formula	system	functional	remark	result
the aqueous cleavage of the Hf-O bond of Hf(OH)3-OHf(OH)3 (a cluster model of HfO2) by acid hydrolysis with H3O⁺	1 further explicit water, etchant at 1 mol/L, hydrolysis	ωB97M-V/SMD//B3LYP-D4	this method missed its lab check; includes the metal's uptake of water; the metal may hold too few waters; with so few waters the separated reactants lie too high, so the etchant seems too reactive; forms with a further bridge, which can be much lower, were left out	free energy of the pre-reaction complex with respect to the isolated reactants at 25 °C -88.2 kJ/mol; activation free energy ΔG‡ for breaking the Hf-O bond at 25 °C (referenced to infinitely separated reactants) -27.4 kJ/mol; G(product complex) − G(separated reactants) at 25 °C -29.8 kJ/mol
aqueous-phase oxidation of Si(OH)3-SiH2OH (a model cluster for silicon) by HO2⁻ at the Si-Si bond	3 extra explicit H2O, [etchant] = 1 M, multistep oxidation pathway	DLPNO-CCSD(T)/CBS//B3LYP-D4 plus ωB97M-V/SMD solvation	this method missed its lab check	free energy of the pre-reaction complex with respect to the isolated reactants at 25 °C -13.5 kJ/mol; Gibbs energy at 25 °C of intermediate 1 (bond not yet cleaved) with respect to the infinitely separated reactants -3.2 kJ/mol; Gibbs energy of the second transition state relative to the separated reactants (Si-O forms and Si-O breaks, 25 °C) 14.3 kJ/mol; ΔG of the second intermediate vs. separated reactants (adduct, 25 °C) -4.5 kJ/mol; Gibbs energy of the third transition state relative to the separated reactants (Si-O forms, Si-Si breaks, O-O breaks and H transfer, 25 °C) 6.6 kJ/mol; G(product complex) − G(separated reactants) at 25 °C -609.1 kJ/mol
Ge-Si bond oxidation in an aqueous medium with H2O2 as the oxidizing agent (SiGe represented by a GeHF2-SiH3 cluster)	3 extra explicit H2O, [etchant] = 1 M, multistep oxidation pathway	ωB97M-V/SMD//B3LYP-D4	this method missed its lab check	free energy of the pre-reaction complex with respect to the isolated reactants at 25 °C 20.4 kJ/mol; Gibbs energy at 25 °C of intermediate 1 (bond not yet cleaved) with respect to the infinitely separated reactants 47.3 kJ/mol; G_IM2 − ΣG(isolated reactants) at 25 °C (bond-cleaved intermediate with the vacated site unoccupied) 27.6 kJ/mol; Gibbs energy of the third transition state relative to the separated reactants (Ge-O forms, O-O breaks and H transfer, 25 °C) 85.4 kJ/mol; G(product complex) − G(separated reactants) at 25 °C -436.0 kJ/mol
acetic acid attack in water that cleaves the Ge–O bond of a Ge(OH)3-OGe(OH)3 cluster used to model GeO2	associative attack at 1 molar etchant, with 3 more water molecules included explicitly	ωB97M-V/C-PCM//B3LYP-D4	this method missed its lab check	free energy of the pre-reaction complex with respect to the isolated reactants at 25 °C 16.5 kJ/mol; ΔG_TS1 relative to the sum of the isolated reactants (Ge–O bond making, T = 25 °C) 59.1 kJ/mol; G_rel of the 1st intermediate (adduct, T = 25 °C, referenced to separated reactants) 33.6 kJ/mol; Gibbs free energy change from the isolated reactants to the second transition state (hydrogen transfer) at 25 °C 34.1 kJ/mol; ΔG of the second intermediate vs. separated reactants (adduct, 25 °C) 28.9 kJ/mol; Gibbs free energy of TS3 (Ge-O bond cleavage) relative to the separated reactants at 25 °C 38.7 kJ/mol
rupture of the Si–N linkage upon NH2O⁻ attack on Si(NHSiH3)2F–NHSiH3 (a molecular model of silicon nitride) in aqueous media	associative attack at 1 molar etchant, with 3 more water molecules included explicitly	LC-ωPBE-D3(BJ)/SMD//B3LYP-D4	this method missed its lab check	free energy of the pre-reaction complex with respect to the isolated reactants at 25 °C 17.8 kJ/mol; G_rel of the 1st intermediate (adduct, T = 25 °C, referenced to separated reactants) -19.8 kJ/mol; ΔG of the second intermediate vs. separated reactants (adduct, 25 °C) 28.4 kJ/mol; Gibbs free energy of TS3 (Si-N bond cleavage) relative to the separated reactants at 25 °C 44.8 kJ/mol; G(product complex) − G(separated reactants) at 25 °C -47.6 kJ/mol
aqueous cleavage of the Si-N bond of Si(OH)2-NH in the ring Si(OH)2NH(SiH2NH) (a cluster model of silicon nitride) by F⁻	associative attack at 1 molar etchant, with 3 more water molecules included explicitly	DLPNO-CCSD(T)/CBS//B3LYP-D4 plus ωB97M-V/SMD solvation	this method missed its lab check	free energy of the pre-reaction complex with respect to the isolated reactants at 25 °C 25.8 kJ/mol; ΔG_TS1 relative to the sum of the isolated reactants (Si–F bond making, T = 25 °C) 38.8 kJ/mol; ΔG of the adduct intermediate with respect to the separate reactants at 25 °C 15.2 kJ/mol; Gibbs energy change from the separated reactants to transition state 2 (Si–N bond scission accompanied by 2 hydrogen transfers) at 25 °C 19.8 kJ/mol; G(product complex) − G(separated reactants) at 25 °C -69.0 kJ/mol
aqueous cleavage of the Si-O bond of Si(OH)2-O in the ring Si(OH)2O(Si(OH)2O) (a cluster model of strained SiO2) by HF with H3O⁺	microsolvated by 3 additional H2O, c(preassociated etchant) = 1 mol/L, associative path	r²SCAN-D4/SMD//B3LYP-D4	this method missed its lab check	free energy of the pre-reaction complex with respect to the isolated reactants at 25 °C 19.5 kJ/mol; ΔG_TS1 vs. isolated reactants (Si–F bond making plus 2 H transfers, T = 25 °C) 28.7 kJ/mol; G_rel of the 1st intermediate (adduct, T = 25 °C, referenced to separated reactants) -11.7 kJ/mol; ΔG of the second intermediate vs. separated reactants (adduct, 25 °C) -9.2 kJ/mol; G(product complex) − G(separated reactants) at 25 °C -89.5 kJ/mol
the aqueous cleavage of the Si-O bond of Si(OH)F2-OSiH3 (a cluster model of SiO2) by HO2⁻ (keeping its O-O bond)	3 further explicit waters, etchant at 1 mol/L, associative path	r²SCAN-D4/SMD//B3LYP-D4	this method missed its lab check	free energy of the pre-reaction complex with respect to the isolated reactants at 25 °C -38.5 kJ/mol; ΔG_TS1 relative to the sum of the isolated reactants (Si–O bond making, T = 25 °C) 4.4 kJ/mol; G_rel of the 1st intermediate (adduct, T = 25 °C, referenced to separated reactants) -37.7 kJ/mol; G_rel(TS2) at 25 °C (Si–O bond making, isolated reactants = 0) -5.3 kJ/mol; ΔG of the second intermediate vs. separated reactants (adduct, 25 °C) -8.5 kJ/mol; ΔG(TS3, 2 H transfers) vs. separated reactants at 25 °C 22.0 kJ/mol
Si–O bond-breaking reaction between the F⁻ ion and Si(OH)3-OH under aqueous conditions	associative attack at 1 molar etchant, with 3 more water molecules included explicitly	ωB97M-V/SMD//B3LYP-D4	this method missed its lab check	free energy of the pre-reaction complex with respect to the isolated reactants at 25 °C 11.5 kJ/mol; ΔG_TS1 relative to the sum of the isolated reactants (Si–F bond making, T = 25 °C) 35.4 kJ/mol; ΔG of the adduct intermediate with respect to the separate reactants at 25 °C 28.5 kJ/mol; Gibbs energy change from the separated reactants to transition state 2 (Si–O bond scission accompanied by 2 hydrogen transfers) at 25 °C 75.6 kJ/mol; G(product complex) − G(separated reactants) at 25 °C 24.7 kJ/mol
scission of the boron–fluorine bond of the anion [BF3-F]⁻ by aqueous OH⁻	3 more waters included explicitly, 1 mol dm⁻³ etchant, proceeds directly with no adduct	LC-ωPBE-D3(BJ)/SMD//B3LYP-D4	this method missed its lab check; continuum solvation is poor at so high a charge	free energy of the pre-reaction complex with respect to the isolated reactants at 25 °C 41.2 kJ/mol; ΔG‡ relative to separated reactants (B-O forming, B-F breaking, H transfer, 25 °C) 204.8 kJ/mol; G(product complex) − G(separated reactants) at 25 °C -5.6 kJ/mol
the aqueous cleavage of the Ga-N bond of Ga(OH)2(H2O)-NHGa(OH)2(H2O) (a cluster model of GaN) by H2PO4⁻	3 further explicit waters, etchant at 1 mol/L, a path on which the metal first binds the new group	ωB97M-V/SMD//B3LYP-D4	this method missed its lab check; includes the metal's uptake of water; the metal may hold too few waters; forms with a further bridge, which can be much lower, were left out	free energy of the pre-reaction complex with respect to the isolated reactants at 25 °C -15.5 kJ/mol; ΔG_TS1 relative to the sum of the isolated reactants (Ga–O bond making, T = 25 °C) 7.3 kJ/mol; ΔG(INT) relative to isolated reactants (bond unbroken, new metal-bound group other than H₂O, T = 25 °C) -38.5 kJ/mol; ΔG‡(TS2) with respect to the separated reactants for Ga–N bond scission at 25 °C 18.4 kJ/mol; G(product complex) − G(separated reactants) at 25 °C -37.9 kJ/mol
aqueous cleavage of the Si-N bond of Si(NHSiH3)2(OH)-NHSiH3 (a cluster model of silicon nitride) by water (helped by NH4⁺)	associative attack at 1 molar etchant, with 3 more water molecules included explicitly	ωB97M-V/C-PCM//B3LYP-D4	this method missed its lab check	free energy of the pre-reaction complex with respect to the isolated reactants at 25 °C 27.3 kJ/mol; ΔG_TS1 referenced to the separate reactants (Si–O bond making and H transfer, T = 25 °C) 89.6 kJ/mol; G_rel of the 1st intermediate (adduct, T = 25 °C, referenced to separated reactants) 45.1 kJ/mol; ΔG of the second intermediate vs. separated reactants (adduct, 25 °C) 39.4 kJ/mol; G(product complex) − G(separated reactants) at 25 °C -3.7 kJ/mol
the aqueous cleavage of the Zr-O bond of Zr(OH)3-OZr(OH)3 (a cluster model of ZrO2) by HF2⁻	3 further explicit waters, etchant at 1 mol/L, a path on which the metal first binds the new group	PBE0-D3(BJ)/SMD//B3LYP-D4	this method missed its lab check; includes the metal's uptake of water; the metal may hold too few waters; forms with a further bridge, which can be much lower, were left out	free energy of the pre-reaction complex with respect to the isolated reactants at 25 °C -21.7 kJ/mol; ΔG_TS1 relative to the sum of the isolated reactants (Zr–F bond making, T = 25 °C) -2.6 kJ/mol; G(first intermediate) − G(separated reactants) at 25 °C (intermediate with the bond intact and a new non-water group on the metal) -73.5 kJ/mol; G_rel(TS2) at 25 °C (Zr–F bond making, isolated reactants = 0) -39.3 kJ/mol; Gibbs energy of the 2nd intermediate with respect to the infinitely separated reactants at 25 °C (bond retained, new group other than water coordinated to the metal) -100.3 kJ/mol; ΔG(TS3, 2 H transfers) vs. separated reactants at 25 °C -64.9 kJ/mol
aqueous cleavage of the B-O bond of B(OH)2-OPO(OH)2 (a cluster model of borophosphosilicate glass) by OH⁻	associative attack at 1 molar etchant, with 3 more water molecules included explicitly	PBE0-D3(BJ)/SMD//B3LYP-D4	this method missed its lab check	free energy of the pre-reaction complex with respect to the isolated reactants at 25 °C -89.8 kJ/mol; ΔG_TS1 relative to the sum of the isolated reactants (B–O bond making, T = 25 °C) -56.6 kJ/mol; G_rel of the 1st intermediate (adduct, T = 25 °C, referenced to separated reactants) -72.0 kJ/mol; ΔG of the second intermediate vs. separated reactants (adduct, 25 °C) -76.9 kJ/mol; Gibbs free energy of TS3 (B-O bond cleavage) relative to the separated reactants at 25 °C -59.3 kJ/mol; G(product complex) − G(separated reactants) at 25 °C -102.7 kJ/mol
aqueous oxidation of the Si-Si bond of SiH2-SiH2 in the ring SiH2(SiH2)3 (a cluster model of amorphous silicon) by HO2⁻	3 extra explicit H2O, [etchant] = 1 M, multistep oxidation pathway	r²SCAN-D4/SMD//B3LYP-D4	this method missed its lab check	free energy of the pre-reaction complex with respect to the isolated reactants at 25 °C 17.6 kJ/mol; ΔG_TS1 relative to the sum of the isolated reactants (Si–O bond making, T = 25 °C) 23.1 kJ/mol; Gibbs energy at 25 °C of intermediate 1 (bond not yet cleaved) with respect to the infinitely separated reactants -1.1 kJ/mol; G(TS2) − G(separated reactants) for the Si–Si bond-breaking step at 25 °C 16.5 kJ/mol; G_IM2 − ΣG(isolated reactants) at 25 °C (bond-cleaved intermediate with the vacated site unoccupied) -8.8 kJ/mol; Gibbs energy of the third transition state relative to the separated reactants (Si-O forms and O-O breaks, 25 °C) 1.1 kJ/mol
Si–N hydrolysis (cluster: Si(OH)3-NHBH2, model for: SiBN, reagent and solvent: water)	in neat water with 3 additional explicit waters, associative route	r²SCAN-D4/SMD//B3LYP-D4	this method missed its lab check	free energy of the pre-reaction complex with respect to the isolated reactants at 25 °C 7.7 kJ/mol; ΔG of the adduct intermediate with respect to the separate reactants at 25 °C 80.0 kJ/mol; relative Gibbs energy of TS2 (Si-N cleavage and H transfer, 25 °C, separated reactants = 0) 95.2 kJ/mol; G(product complex) − G(separated reactants) at 25 °C -35.3 kJ/mol